GGA-PBEsol gives Sn4CuAu3 (space group P-3m1, #164) (remark: doubtful: it includes the strain energy of another functional's geometry) an enthalpy of mixing ΔH_mix from the P63/mmc end members SnCu and SnAu of -7.561 meV atom⁻¹.